DFT results

1. HZO in Pc, No. 7, defect pair of nitrogen substituting for oxygen and magnesium substituting for hafnium, polar orthorhombic phase, Hf and Zr in alternate (001) planes, charge +2, spin 1/2, on the O site with 2 Hf and 1 Zr at a mean 2.11 Å, about C1 symmetry, nucleus: Zr with 7 O at 2.09 to 2.29 Å, 3.02 Å from the atom with the most spin: PBEsol on HSE06 geometries quadrupolar coupling constant of ⁹¹Zr -32.5 MHz, spin-up minus spin-down electron count in the atom's Voronoi cell 0.014 electrons
2. baddeleyite (zirconia), defect pair of scandium substituting for zirconium and chlorine substituting for oxygen, charge -1, spin 1/2, on the O site with 3 Zr at a mean 2.09 Å, about C1 symmetry, nucleus: Zr with 7 O at 2.03 to 2.30 Å, 4.0 Å from the atom with the most spin: r²SCAN on HSE06 geometries (remark: not checked against measurements) quadrupolar coupling constant of ⁹¹Zr -27.4 MHz
3. zircon (ZrSiO4), zirconium monovacancy, charge -1, spin 1/2, about C1 symmetry, nucleus: Zr with 8 O at 2.11 to 2.29 Å, 4.22 Å from the atom with the most spin: DD-PBE0 on HSE06 geometries (remark: this charge is never the stable one; the state is in doubt) quadrupolar coupling constant of ⁹¹Zr -21.3 MHz, spin-up minus spin-down electron count in the atom's Voronoi cell 0.000 electrons
4. monoclinic hafnium oxide in P21/c, No. 14, defect pair of an oxygen monovacancy and zirconium substituting for hafnium, charge +1, spin 1/2, on the O site with 3 Hf at a mean 2.08 Å, about C1 symmetry, nucleus: Zr with 6 O at 2.03 to 2.24 Å, part of the defect and with the most spin: DD-PBE0 on HSE06 geometries quadrupolar coupling constant of ⁹¹Zr -55.6 MHz, spin-up minus spin-down electron count in the atom's Voronoi cell 0.290 electrons
5. wurtzite aluminum nitride, defect pair of zirconium substituting for aluminum and titanium substituting for aluminum, charge +1, spin 1/2, about Cs symmetry, nucleus: Zr with 5 N at 2.03 to 2.87 Å, part of the defect, 3.12 Å from the atom with the most spin: PBEsol on HSE06 geometries (remark: not checked against measurements) quadrupolar coupling constant of ⁹¹Zr -19.9 MHz
6. beta-gallium oxide in C2/m, No. 12, defect pair of zirconium substituting for gallium and calcium substituting for gallium, charge +1, spin 1/2, on the Ga site with 6 O at a mean 2.00 Å and the Ga site with 6 O at a mean 2.00 Å, about C1 symmetry, nucleus: Zr with 6 O at 1.96 to 2.18 Å, part of the defect, 5.15 Å from the atom with the most spin: r²SCAN on HSE06 geometries quadrupolar coupling constant of ⁹¹Zr 12.0 MHz, spin-up minus spin-down electron count in the atom's Voronoi cell 0.000 electrons